Simulation summary

Crystal & Space group & Case & Method & Remark & Result & experiment \\
\hline
W$_3$NbCN$_3$ & Cm & - & MS2 & - & calculated VBM–CBM gap 0.00 eV & - \\
Fe$_7$Mn & P2/m & - & PET-OMat-S (machine-learned potential) & - & cell volume per atom 11.3 Å^3/atom & - \\
schiavinatoite (BNbO$_4$) & - & - & r2SCAN0 & - & calculated VBM–CBM gap 5.15 eV & - \\
AuAsO2 & R-3m & on the lattice of AuSbO2 & DFT-PBEsol & - & avg. NN distance r$_{NN}$ 2.122 Å; average As-site bond length (6 nearest neighbors) 2.304 Å & - \\
CdBaOSe & Pm & constrained to the BaHgOSe lattice & DFT-r2SCAN & - & direction-averaged hole mass m$_h$ (harmonic mean) 0.463 m_0 & - \\
CuAu-ordered In$_{0.5}$Ga$_{0.5}$Sb & P$\bar{4}$m2 & - & DFT-PBE & - & cell parameter a 4.540 Å; length of lattice vector c 6.443 Å; ρ 5.353 g cm⁻³; avg. NN distance r$_{NN}$ 2.754 Å; minimum first-shell distance around In 2.847 Å; d$_{max}$ from In to its first coordination shell 2.847 Å & - \\
ordered Hf$_{0.25}$Zr$_{0.75}$Se$_2$ & C2/c & - & MACE-MPA-0+D3(BJ) (machine-learned potential) & - & cell volume per atom 23.1 Å^3/atom & - \\
HfTi3O8 & Immm & +0.75% biaxial strain in the (001) plane & DFT-PBEsol & without LO-TO splitting & ω$_{max}$(Γ) 791 1/cm & - \\
ZrHf$_5$N$_6$ & C2/m & - & DFT-r2SCAN & - & calculated VBM–CBM gap 0.00 eV & - \\
ordered Zr$_{0.5}$Hf$_{0.5}$N & P$\bar{6}$m2 & - & r2SCAN+rVV10 & doubtful: it includes the strain energy of another functional's geometry & heat of formation -2.04 eV per atom & - \\
Fe3CoB4 & Pm & +2% uniaxial strain along [001] & PET-OMat-S (machine-learned potential) & - & cell volume per atom 8.0 Å^3/atom & - \\
HgTe & F-43m & -1.6% uniaxial strain along [110] & DFT-PBE & - & ρ 7.434 g cm⁻³; avg. NN distance r$_{NN}$ 2.875 Å; minimum first-shell distance around Te 2.875 Å; d$_{max}$ from Te to its first coordination shell 2.879 Å; ⟨ε$_⊥$⟩ 0.524 % & unstrained HgTe (coloradoite, F-43m): density 8.0855 g/cm³ (X-ray) \\
yttrium orthoaluminate & R32 & - & AM05 & doubtful & direction-averaged hole mass m$_h$ (harmonic mean) 1.679 m_0 & - \\
ordered Hf$_{0.5}$Ti$_{0.5}$Si & Cmmm & - & r2SCAN+rVV10 & - & near-Fermi-level density of states (DOS, window half-width ≈ 0.2 eV) 0.497 states/eV per atom & - \\
ordered Cd$_2$Sn$_{0.5}$Si$_{0.5}$O$_4$ & F$\bar{4}$3m & - & rSCAN & - & cell volume per atom 12.8 Å^3/atom & - \\
NbTaCN & Cm & 6 GPa & DFT-r2SCAN & - & near-Fermi-level density of states (DOS, window half-width ≈ 0.2 eV) 0.497 states/eV per atom; mean Fermi speed 3.531 10⁵ m/s & - \\